Q: What does HSE06 on r2SCAN geometries give for an O atom (bonded to 3 In and 1 Zn at 2.08 to 2.13 Å) in amorphous InGaZnO4 (defect-free, quenched sample 6) (remark: such values missed their lab check; a learned potential made the glass)?
A: The ¹⁷O quadrupolar coupling constant C_Q is 1.98 MHz.